transition-state theory on HSE06-D3(BJ)//r²SCAN+rVV10 (no better than guessing on published processes) run on Mo native oxide (a-MoO3 model, OH density 4.1 nm⁻²) versus a-SiO2 (OH density 4.1 nm⁻²), initial uptake of MoOF4 with no inhibitor, 10 Pa precursor partial pressure (remark: r2SCAN+rVV10 missed its lab check on sticking probabilities; first steps on ideal surfaces, not a film's selectivity; one patch of a glass that a learned potential made; the slab has a lower form; this approach missed its lab check on selectivity; uptake on oxidised Mo is rough) finished: base-10 logarithm of the oxidized-Mo-to-SiO2 uptake rate ratio at 250 °C = -4.5, base-10 logarithm of the oxidized-Mo-to-SiO2 uptake rate ratio at 400 °C = -3.0, base-10 logarithm of the oxidized-Mo-to-SiO2 uptake rate ratio at 550 °C = -2.0